Calculations on TaRh4In3 (Pmmn) with GGA-PBEsol yield a calculated Eg of 0.00 eV.
Calculations on TlGaF6 (R-3) with DD-r2SCANH with spin-orbit coupling yield a calculated Eg of 7.66 eV.
With HSE, we obtain for ErCuOS (R-3m) (remark: 4f levels left out) a calculated Eg of 2.72 eV.
Calculations on SrCo2F6 (P-31m) with HSE yield a calculated Eg of 5.08 eV.
Calculations on CdZnSn2O6 (P-1) with HSE yield a calculated Eg of 3.01 eV.
With evGW0, we obtain for chalcopyrite lithium aluminum telluride a calculated Eg of 3.87 eV.
With HSE, we obtain for Hg2Mo3I7Br (P-1) a calculated Eg of 2.24 eV.
Calculations on CaCu2SiS4 (I-42m) with HSE yield a calculated Eg of 3.11 eV.
Calculations on RbInTeSe (Ima2) with HSE yield a calculated Eg of 2.42 eV.
With HSE, we obtain for In3GaTe4 (I-42m) a calculated Eg of 0.15 eV.
With r²SCAN, we obtain for BaLaCuTe3 (Pnma) a calculated Eg of 0.84 eV.
With HSE, we obtain for Na4B2O5 (C2/c) a calculated Eg of 5.07 eV.